compound & space group & functional & r2SCAN+SOC band gap [eV] \\
\hline
MoSI & F-43m & r2SCAN + spin-orbit coupling & 1.05 \\
trigonal Ga$_{5}$PtLa$_{3}$O$_{14}$ & P321, no. 150 & r2SCAN + spin-orbit coupling & 2.68 \\
orthorhombic IrBiS & Pca2$_{1}$, no. 29 & r2SCAN + spin-orbit coupling & 0.75 \\
PbTiO4 & I41md & r2SCAN + spin-orbit coupling & 1.54 \\
monoclinic Sn$_{2}$OF$_{2}$ & C2/m, no. 12 & r2SCAN + spin-orbit coupling & 2.60 \\
monoclinic Ba$_{6}$P$_{2}$NF$_{3}$ & C2/m, no. 12 & r2SCAN + spin-orbit coupling & 1.25 \\
Sr3MgGeN4 & Pnna & r2SCAN + spin-orbit coupling & 1.98 \\
orthorhombic ZnCa$_{3}$O$_{4}$ & Pmn2$_{1}$, no. 31 & r2SCAN + spin-orbit coupling & 2.93 \\